DFT results

calcium iron oxide CaFe7O12 in No. 204
functional: WC
remark: not the ground state
volume per atom: 9 Å^3/atom

intermetallic IrMn3Ag2 in No. 6, -3% equibiaxial strain in (001), other strain components zero
functional: HSE
calculated band gap: 0.0 eV

Li2CdGeSe2Te2 in No. 39
functional: SCAN+rVV10
remark: doubtful: it includes the strain energy of another functional's geometry
ΔEf: -0.6 eV atom⁻¹

KMg4As3 in R-3m, on the lattice of KMg4Sb3
functional: WC
remark: doubtful: the gap is so narrow that the bands may be inverted
direction-averaged hole mass mh (harmonic mean): 0.156 mₑ

La2ScAlO6 in I4/m
functional: MACE-MPA-0 (machine-learned potential)
volume per atom: 12 Å^3/atom

KNaLiAu3P2 in No. 160
functional: MS2
calculated band gap: 0.2 eV

CoCu3Al in I4mm
functional: SCAN+rVV10
net spin moment: 0.3 μB/atom

copper sulfide Cu5S in No. 12
functional: GGA-PBEsol
density of states within about 0.2 eV of the Fermi energy: 0.334 states/eV per atom
polycrystalline shear modulus in the Voigt-Reuss-Hill approximation: 32.55 GPa
Hill-averaged Young's modulus: 90.68 GPa
Poisson's ratio (Hill): 0.393
longitudinal acoustic velocity (polycrystalline average): 4.755 km/s
isotropic aggregate VS: 1.997 km/s

intermetallic MoIrCo3Ni3 in No. 115
functional: r²SCAN
remark: doubtful
elastic stiffness coefficient c44: 142.9 GPa
Poisson's ratio (Hill): 0.323
longitudinal acoustic velocity (polycrystalline average): 5.509 km/s
isotropic aggregate VS: 2.818 km/s
θD from elastic constants: 413.5 K

AuAgPd2In in R3m
functional: r²SCAN
ΔEf: -0.1 eV atom⁻¹

C10H4Cl4N2O2 in No. 15
functional: r2SCAN+D3(BJ)
length of lattice vector a: 17.66 Å
lattice constant c: 17.44 Å
mass density: 1.843 g/cm^3
⟨dNN⟩: 1.349 Å
angle β between the conventional lattice vectors a and c: 116.4 deg
d_min(C–first shell): 1.085 Å

LiPd2 in Fd-3m
functional: HSE
volume per atom: 17 Å^3/atom

intermetallic Mn4Pt2CuAg in No. 21, (001) biaxial strain, ε = +3%
functional: PET-OMat-S (machine-learned potential)
volume per atom: 15 Å^3/atom

NaNCO in No. 160, (0001) biaxial strain, ε = -2.4%
functional: GGA-PBEsol
remark: without LO-TO splitting
highest-frequency Γ mode without LO–TO splitting: 2281 cm⁻¹

Cd3STe2 in No. 44
functional: WC
volume per atom: 31 Å^3/atom

KHF2 (potassium bifluoride) in No. 12, constrained to the TlHF2 lattice
functional: N12
polycrystalline shear modulus in the Voigt-Reuss-Hill approximation: 6.71 GPa
Hill-averaged Young's modulus: 16.29 GPa
Poisson's ratio (Hill): 0.213
longitudinal acoustic velocity (polycrystalline average): 3.336 km/s
isotropic aggregate VS: 2.014 km/s